r²SCAN+rVV10 gives GaK2I5 (I4mm) a formation enthalpy of -1.03 eV/atom.